DFT results

Compound & Symmetry & System & Functional & Remark & Energy of formation [eV per atom] \\
\hline
Ti$_2$ZrHfPb$_4$O$_{12}$ & Imm2 & - & revPBE & doubtful: it includes the strain energy of another functional's geometry & -2.23 \\
Cr$_4$NbTa & P6$_3$mc & - & r²SCAN & - & 0.12 \\
BiSbSTe$_2$ & R3m & - & PBEsol+D3 & doubtful: it includes the strain energy of another functional's geometry & -0.20 \\
PbBa$_3$S$_4$O$_{12}$ & Pm & - & optB88-vdW & doubtful: it includes the strain energy of another functional's geometry & -2.20 \\
NiPtSi$_2$ & Pmc2$_1$ & - & LDA & - & -0.66 \\
Si$_2$CSn & Pmn2$_1$ & - & PBE & - & 0.34 \\
AlGa$_2$P$_2$Sb & I$\bar{4}$m2 & - & PBEsol & doubtful: it includes the strain energy of another functional's geometry & -0.30 \\
MoReS4 & Pm & sheet, 1 layer & PET-OMAD-S (machine-learned potential) & doubtful: it includes the strain energy of another functional's geometry & -0.68 \\
TaAl12 & Im-3 & - & PET-OMat-S (machine-learned potential) & - & -0.07 \\
NdKTe$_2$ & R$\bar{3}$m & - & r2SCAN+D4 & doubtful: it includes the strain energy of another functional's geometry & -1.67 \\
GaBP$_2$ & Pmc2$_1$ & - & PET-MAD-S 1.6 (machine-learned potential) & - & -0.32 \\
Ni$_4$HfY & F$\bar{4}$3m & - & SevenNet-0 (machine-learned potential) & - & -0.42 \\